LDA predicts that a film with its surfaces parallel to the (100) planes of Zr2Nb (≈8 Å thick, Nb → Ta substitution at the outermost Nb sites) has a vacuum work function of 3.6 eV.
LDA gives a (001)-oriented Mg2Y surface in I41/amd (6.9-Å-thick slab) a vacuum work function of 3.1 eV.
HSE06 gives a film with its surfaces parallel to the (110) planes of YScIrZn (≈10 Å thick, Sc → Lu substitution at the outermost Sc sites) a vacuum work function of 3.4 eV.
LDA gives the (110) surface of TiPtAu in I4mm (7.1 Å film) a vacuum work function of 4.8 eV.
r²SCAN predicts that the (100) surface of Ag4Zn5 in I4/mmm (4.1 Å film) has a vacuum work function of 4.0 eV.
PBEsol gives a (101)-oriented TaRu5Si4 surface in P4/mmm (5.7-Å-thick slab) a vacuum work function of 4.8 eV.
PBEsol gives the (110) surface of C54 TiGe2 in Fddd (8.6 Å film) a vacuum work function of 4.0 eV.
PBEsol gives a (110)-oriented TaNiAl2 surface in P4/mmm (6.0-Å-thick slab) a vacuum work function of 4.5 eV.
MS-PBEl gives a film with its surfaces parallel to the (110) planes of NbWMo (thickness ≈ 8 Å, indexed as {10-10} in the underlying hexagonal cell, Al substituted for the outermost W) a vacuum work function of 3.9 eV.
HSE06 predicts that the (100) surface of TaVSi in P4/nmm (8.8 Å film) has a vacuum work function of 4.3 eV.
LDA predicts that a (110)-oriented RuIr surface in I41/amd (5.4-Å-thick slab) has a vacuum work function of 4.9 eV.
PBEsol gives a (010)-oriented ScZr2In3 surface in Cmmm (13.3-Å-thick slab) a vacuum work function of 4.0 eV.
MS-B86bl gives a (100)-oriented YPt3As surface in I4mm (10.0-Å-thick slab) a vacuum work function of 3.9 eV.
optB86b-vdW predicts that a nanosheet of WSnS4 in Pmmn (layer count 3) has a vacuum work function of 6.1 eV.
PBEsol gives a (110)-oriented TiRhCoZn surface in F-43m (4.2-Å-thick slab) a vacuum work function of 4.6 eV.
PBEsol predicts that a (100)-oriented U2Rh2In surface in P4/mbm (3.8-Å-thick slab) has a vacuum work function of 3.4 eV.